Computed values

| Compound | Symmetry | Case | Functional | Remark | Result |
|---|---|---|---|---|---|
| Pt3CuAl2 | P3m1 | +2.4% biaxial strain in the (0001) plane | rMS-RPBEl | - | density of states within about 0.2 eV of the Fermi level 0.498 states/eV per atom; energy relative to the unstrained cell 13.06 meV/atom; mean in-plane stress, positive in tension 5.818 GPa |
| B3AlP3Sb | Cm | - | DFT (LDA) | doubtful: the gap is so narrow that the bands may be inverted | mean electron mass 0.32 electron masses |
| Zn2Cu3Ge | R-3m | - | DFT-PBEsol | - | resistivity times mean free path, ρλ (along c) 10.69 10⁻¹⁶ Ω m² |
| CaBi2O6 | P-31m | +0.5% biaxial strain in the (0001) plane | MGGAC | - | calculated band gap 2.07 eV |